According to PET-OMAD-S (machine-learned potential), TiNbC [R3m] has a shear modulus (Hill average) of 51.75 GPa, a Young's modulus (Hill average) of 140.6 GPa, an elastic constant C11 of 310.0 GPa, an elastic constant C12 of 102.9 GPa, an elastic constant C13 of 113.0 GPa and an elastic constant C33 of 222.7 GPa.
At the GGA-PBEsol level, Tl4As3Bi [Amm2] shows a formation energy of 0.2 eV/atom.
At the HSE level, CaYCu4 [F-43m] shows a lowest optical phonon at the zone centre (negative if imaginary) of 82.20 cm⁻¹.
According to SevenNet-l3i5 (machine-learned potential), Sc4As3Se [Pm-3m] has a longitudinal speed of sound in a polycrystal of 5.307 km/s, a transverse speed of sound in a polycrystal of 2.842 km/s and an elastic Debye temperature of 343.9 K.